Computed values

Compound & System & Theory & Remark & Isotropic ⁶⁹Ga hyperfine interaction A$_{iso}$ [MHz] & Smallest-magnitude principal value of the ⁶⁹Ga hyperfine tensor [MHz] & ⁶⁹Ga hyperfine tensor eigenvalue of second-largest magnitude [MHz] & ⁶⁹Ga hyperfine principal value (largest in magnitude) [MHz] \\
\hline
amorphous In-Ga-O with In:Ga = 1:1 & Ga atom (neighbours O at 1.84, 1.86, 1.91 and 1.93 Å; nearest metal Ga at 3.23 Å; 4.41 Å from the defect) at an O vacancy (charge +1; the missing O was bonded to 3 In and 1 Ga; nearest metals Ga at 1.8 Å, In at 2.3 Å, In at 2.6 Å, In at 2.7 Å and Ga at 3.6 Å) & LAK on r2SCAN geometries & not checked against measurements; a learned potential made the glass; the isotropic part lacks core polarization; this form is never the stable one in HSE06 & 90.0 & 86.0 & 86.0 & 98.0 \\